α-cristobalite SiO2(101) with 4.9 single silanols per nm², O atom (in C6H19BHfN3O2; bonded to H and B; accepting an H bond from O) of the adsorbed product of the step B-O-H* + Hf(NMe2)4 → B-O-Hf(NMe2)3* + HNMe2 (earlier: BCl3 binds at O-H and loses Cl as HCl, then H2O replaces the grafted group's Cl with OH, releasing HCl (twice)), coverage 0.61 per nm²; r2SCAN on r2SCAN+rVV10 geometries (remark: the product may have lower forms); Bader atomic charge q(O) in the electronic ground state: -1.41 e; Bader atomic charge q(O) in the core-hole final state, hole charge counted: -0.84 e; Bader electron gain ΔN of the adsorbate in response to core ionization (overestimates the transferred charge): 0.13